GGA-PBEsol predicts that In₂Ga₃As₅ (space group No. 160) (+3% equibiaxial strain in (0001)) has a strain energy per atom of 16.84 meV per atom and a half-trace of the in-plane stress tensor (compression negative) of 3.527 GPa.
GGA-PBEsol gives Li4BaN2 (space group I41/amd) (+0.5% biaxial strain in the (110) plane) (remark: doubtful) a hole eff. mass (directional harmonic avg.) of 2.020 m_0.
PET-OMAD-S (machine-learned potential) predicts that SnSi₅ (space group No. 10) (remark: without LO-TO splitting) has a top zone-centre optical mode of 486 cm^-1.
WC gives Co₂PtSi₆ (space group No. 164) (remark: doubtful: it includes the strain energy of another functional's geometry) an enthalpy of formation of -0.53 eV/atom.
revTPSS gives Au₂AgIn (space group No. 25) a density of electronic states g(E) within roughly 0.2 eV on either side of the Fermi level of 0.264 states/eV per atom and a mean Fermi velocity ⟨vF⟩ of 11.36 10⁵ m/s.
r²SCAN gives C15 MgZn₂ an enthalpy of formation of -0.15 eV/atom. In experiments on MgZn2 (ε), the formation enthalpy is -32.7 kJ/mol.
PBE+U gives Cu₃VI₆O₁₈ (space group No. 2) a volume of 15.7 Å³ per atom.
MACE-MPA-0 (machine-learned potential) gives CoNi₂B₃ (space group No. 63) an enthalpy of formation of -0.27 eV/atom.